DFT results

crystal; system; method; remark; quadrupole coupling C_Q of ¹¹⁵In [MHz]
amorphous In-Ga oxide (In:Ga = 2:1); "In atom (bonded to 6 O; to 5 O without the defect; 3.48 Å from the defect) at an O vacancy (charge +2; the missing O was bonded to 1 In and 2 Ga; nearest metals Ga at 2.3 Å, Ga at 2.4 Å, In at 2.4 Å, Ga at 3.1 Å and Ga at 3.1 Å)"; HSE06 on r²SCAN geometries; "such values missed their lab check, which had only other elements; a learned potential made the glass; the structure isn't a minimum in HSE06; includes a lasting rearrangement of the glass"; -207